Calculated properties

| Compound | Space group | Case | Functional | Remark | Result |
|---|---|---|---|---|---|
| F-atom loss on electron ionization of gaseous WSF₃ (products: WSF₂⁺ + F + 2 e⁻) | - | - | B2GP-PLYP-D3(BJ)//ωB97X-D3(BJ) | not checked against measurements; spin-contaminated | thermodynamic threshold energy at 0 K 13.67 eV |
| the aqueous cleavage of the Zn-O bond of Zn(OH)(H2O)2-OZn(OH)(H2O)2 (a cluster model of an oxide of In, Ga, Zn or Sn, such as IGZO or ITO) by HBr | - | 3 further explicit waters, etchant at 1 mol/L, its parts already together, a path on which the metal first binds the new group | ωB97M-V/C-PCM//B3LYP-D4 | this method missed its lab check; the metal has fewer neighbors than in many solids, so may react far more easily than its film; the metal may hold too few waters; ωB97M-V's barriers on metals are below measured ones; forms with a further bridge, which can be much lower, were left out | Gibbs free energy of activation ΔG‡ at 25 °C for the greatest climb from the reactants or any previously reached minimum 29.3 kJ/mol; lg(k/s⁻¹) per bond from Eyring theory at 25 °C and c(preassociated etchant) = 1 mol/L 7.7 |
| transfer of CH₃N(CH₂)CH₂CH₂N(CH₃)CH₃ from adsorbed Co(CH₃N(CH₂)CH₂CH₂N(CH₃)CH₃) onto the Si-terminated CoSi₂(111) surface leaving Co as an adatom | - | - | harmonic transition-state theory on rev-vdW-DF2 | this method missed its lab check on barriers | log10 of the forward rate constant in s⁻¹ at 200 °C 3.3; log10 of the forward rate constant in s⁻¹ at 300 °C 5.0; log10 of the forward rate constant in s⁻¹ at 400 °C 6.2; log10 of the site-normalized backward rate constant in s⁻¹ at unit coverages, 300 °C 8.1 |
| adsorbed silicon atom on the Rh/Si-terminated (100) facet of RhSi in the B20 structure | - | bulk-terminated, minimum-surface-energy termination | DFT-r2SCAN | not checked against measurements | Vineyard attempt frequency (along the slower of two perpendicular surface axes) 2.7 THz; magnitude of the saddle's imaginary frequency (along the slower of two perpendicular surface axes) 1.4 THz |
| crystalline germanium (Fd-3m) with 3.4×10²⁰ cm⁻³ of aluminum impurities occupying 0.781% of the lattice sites | - | periodic charge-neutral doping, pristine r2SCAN lattice constants, SOC not included, using the L-valley conduction band edge | LAK on r2SCAN geometries | not checked against measurements | E_V − E_F (undoped host with the same number of holes in jellium) 0.208 eV |
| the gas-phase dissociative ionization e⁻ + Co(CO)(NO)(SMe2) → Co(CO)(SMe2) + NO⁺ + 2 e⁻ | - | - | PBE0-D3(BJ)//ωB97X-D3(BJ) | not checked against measurements | thermodynamic threshold energy at 0 K 11.55 eV |
| m-hafnium oxide | - | niobium–vacancy defect pair (NbHf–VO), at the O site with 3 Hf neighbors (average distance 2.08 Å), spin moment 1 μB in the +2 charge state and 0 μB in the +1 charge state | DFT-r2SCAN | the host also self-traps holes; such energies were too low in their lab check | photon energy of vertical emission on hole capture at charge +1, if radiative 1.84 eV; Franck-Condon photoionization energy for hole release from charge +2 3.68 eV |
| hydroxylated wurtzite ZnO(101̄0) with 3.0 terminal OH, 3.0 bridging OH and 3.0 H₂O per nm², with B₂H₆ adsorbed | - | adsorbed without dissociation, 0.75/nm² | RPBE-D3//r2SCAN+rVV10 | not checked against measurements; at best metastable, as a reacted form is lower in r2SCAN+rVV10 | adsorption energy, negative when adsorption is favourable -0.34 eV |
| (101) face of alpha-cristobalite SiO₂ carrying 4.9 hydroxyls per square nanometre as single silanols | - | Cl atom (in Cl3Hf; bonded to Hf; accepting an H bond from O; one of 3 alike) of the adsorbed product of the step O-H* + HfCl4 → O-HfCl3* + HCl, adsorption density 0.61 nm⁻² | HSE06 ΔSCF on r2SCAN+rVV10 geometries | its lab check passed, but had no case like this; the product may have lower forms | binding energy E_b of the chlorine 2p3/2 level with respect to the vacuum level of the surface without adsorbates (calibrated to one measured line) 204.87 eV |
| the reaction RuO4* → RuO3* + O* on Ru(10-15) precovered with 8.9 O per nm² | - | 1.35 nm² cell | r2SCAN+rVV10//rev-vdW-DF2 | the same calculation in rev-vdW-DF2 missed its lab check on clean surfaces' barriers; the barrier may be too high, as the path starts above the reactants' lowest state; the layer rearranges into a higher form than its reference, and a lower one may exist; the search may have missed a lower arrangement of the layer; the saddle is mainly another motion than the bond's breaking | E_TS − E(gas-phase reactant) -3.71 eV; change in transition-state energy from the clean surface, with both energies relative to the gas 3.54 eV |
| Al | Fm-3m | P on Al's site at the intrinsic stacking fault on (111), relative to its site in the bulk | r2SCAN (VASP) | not checked against measurements | site energy ΔE in a hexagonal (ABA) stacking environment, 1.2 Å from the central plane of the planar defect -0.106 eV; relative energy of the site with local cubic stacking at a distance of 3.5 Å from the middle of the fault -0.033 eV; relative energy of the site with local cubic stacking at a distance of 5.8 Å from the middle of the fault -0.028 eV; relative energy of the site with local cubic stacking at a distance of 10.4 Å from the middle of the fault 0.011 eV |
| Mo(110), with half a layer of O in threefold hollows (2×1) | - | C atom (bonded to O and W, and to 3 Mo of the surface) of intact adsorbed W(CO)6, coverage 0.89 per nm² | r2SCAN on r2SCAN+rVV10 geometries | at best metastable, as a reacted form is lower | Bader atomic charge q(C) in the electronic ground state 0.05 e; Q_Bader of C (final state, incl. core-hole charge) -0.56 e; extra electrons in the adsorbate's Bader volumes with the core hole relative to the ground state (overestimate of charge transfer) 1.11 |